Calculated properties

With r2SCAN, we obtain for calcium tin nitride (Ca$_2$SnN) (space group Cmcm) a unscreened plasma energy of free electrons of 4.17 eV, a least unscreened plasma energy over polarisations of 0.35 eV, a lowest plasmon of 2.67 eV, an interband onset of 0.44 eV, a width of clear window above plasmon of 0.00 eV and a sunlight absorbed by an opaque piece of 50 %.
With r2SCAN, we obtain for Mg5In4Ga (space group P4/mmm) a unscreened plasma energy of free electrons of 9.10 eV, a least unscreened plasma energy over polarisations of 8.29 eV, a lowest plasmon of 11.77 eV, a plasmonic quality −ε1/ε2 at 633 nm of 0.66, a sunlight absorbed by an opaque piece of 16 % and a daylight through a 10 nm film of 12 %.
With r2SCAN, we obtain for magnesium scandium sulfide (MgSc$_8$S$_4$) (space group I4/m) a unscreened plasma energy of free electrons of 2.09 eV, a least unscreened plasma energy over polarisations of 1.94 eV, a lowest plasmon of 12.42 eV, a sunlight absorbed by an opaque piece of 49 %, a daylight through a 10 nm film of 37 % and a width of hyperbolic range of 0.00 eV.
With r2SCAN, we obtain for Sr2LaPd4Ge4 (space group Immm) a unscreened plasma energy of free electrons of 3.71 eV, a least unscreened plasma energy over polarisations of 2.16 eV, a lowest plasmon of 12.65 eV, a plasmonic quality −ε1/ε2 at 633 nm of 0.48, a sunlight absorbed by an opaque piece of 43 % and a daylight through a 10 nm film of 45 %.
Calculations on Sc$_4$Rh$_2$In$_5$ intermetallic (space group P2/m) with r2SCAN yield a unscreened plasma energy of free electrons of 3.86 eV, a least unscreened plasma energy over polarisations of 2.90 eV, a lowest plasmon of 12.38 eV, a plasmonic quality −ε1/ε2 at 633 nm of 0.32, a sunlight absorbed by an opaque piece of 37 % and a daylight through a 10 nm film of 29 %.
With r2SCAN, we obtain for gallium germanide (Ga$_3$Ge) (space group Fm-3m) a unscreened plasma energy of free electrons of 12.23 eV, a lowest plasmon of 14.68 eV, a plasmonic quality −ε1/ε2 at 633 nm of 2.8, a sunlight absorbed by an opaque piece of 8 %, a daylight through a 10 nm film of 7 % and a mean interband ε2 from 800 to 2500 nm of 58.
With r2SCAN, we obtain for LaScPd4 (space group Cmcm) a unscreened plasma energy of free electrons of 2.69 eV, a least unscreened plasma energy over polarisations of 2.45 eV, a lowest plasmon of 9.45 eV, a sunlight absorbed by an opaque piece of 46 %, a daylight through a 10 nm film of 19 % and a width of hyperbolic range of 0.00 eV.
With r2SCAN, we obtain for CTeTi$_6$ (space group R-3m) a unscreened plasma energy of free electrons of 2.59 eV, a least unscreened plasma energy over polarisations of 2.38 eV, a lowest plasmon of 17.93 eV, a sunlight absorbed by an opaque piece of 44 %, a daylight through a 10 nm film of 17 % and a width of hyperbolic range of 0.00 eV.
Calculations on CaLaY2In4 (space group R-3m) with r2SCAN yield a unscreened plasma energy of free electrons of 3.58 eV, a least unscreened plasma energy over polarisations of 3.47 eV, a lowest plasmon of 11.93 eV, a plasmonic quality −ε1/ε2 at 633 nm of 0.12, a sunlight absorbed by an opaque piece of 40 % and a daylight through a 10 nm film of 19 %.
Calculations on strontium rhodium antimonide (Sr$_2$Rh$_3$Sb$_2$) (space group C2/m) with r2SCAN yield a unscreened plasma energy of free electrons of 3.05 eV, a least unscreened plasma energy over polarisations of 1.11 eV, a lowest plasmon of 13.34 eV, a sunlight absorbed by an opaque piece of 49 %, a daylight through a 10 nm film of 33 % and a width of hyperbolic range of 0.53 eV.
With r2SCAN, we obtain for Ca$_2$PtAu intermetallic (space group Fm-3m) a unscreened plasma energy of free electrons of 5.99 eV, a lowest plasmon of 5.69 eV, a plasmonic quality −ε1/ε2 at 633 nm of 0.53, a sunlight absorbed by an opaque piece of 37 %, a daylight through a 10 nm film of 31 % and a mean interband ε2 from 800 to 2500 nm of 5.6.
With r2SCAN, we obtain for yttrium zirconium tantalum nitride (Y$_3$Zr$_3$TaN$_8$) (space group R-3m) a unscreened plasma energy of free electrons of 4.42 eV, a lowest plasmon of 1.74 eV, a width of clear window above plasmon of 0.00 eV, a sunlight absorbed by an opaque piece of 59 %, a daylight through a 10 nm film of 88 % and a width of hyperbolic range of 0.00 eV.
With r2SCAN, we obtain for ZrZn$_4$ intermetallic (space group Fm-3m) a unscreened plasma energy of free electrons of 2.37 eV, a lowest plasmon of 14.77 eV, a sunlight absorbed by an opaque piece of 44 %, a daylight through a 10 nm film of 22 % and a mean interband ε2 from 800 to 2500 nm of 41.
With r2SCAN, we obtain for Ta$_2$Fe$_3$Sn intermetallic (space group P6$_3$/mmc) a unscreened plasma energy of free electrons of 1.87 eV, a least unscreened plasma energy over polarisations of 1.81 eV, a lowest plasmon of 19.02 eV, a sunlight absorbed by an opaque piece of 42 %, a daylight through a 10 nm film of 21 % and a width of hyperbolic range of 0.00 eV.
Calculations on Sc$_2$CuAl$_8$ intermetallic (space group P4/mmm) with r2SCAN yield a unscreened plasma energy of free electrons of 4.82 eV, a least unscreened plasma energy over polarisations of 3.49 eV, a lowest plasmon of 15.65 eV, a sunlight absorbed by an opaque piece of 39 %, a daylight through a 10 nm film of 15 % and a width of hyperbolic range of 0.00 eV.
With r2SCAN, we obtain for HfVCo$_4$ intermetallic (space group F-43m) a unscreened plasma energy of free electrons of 3.00 eV, a lowest plasmon of 9.52 eV, a plasmonic quality −ε1/ε2 at 633 nm of 0.22, a sunlight absorbed by an opaque piece of 36 %, a daylight through a 10 nm film of 19 % and a mean interband ε2 from 800 to 2500 nm of 61.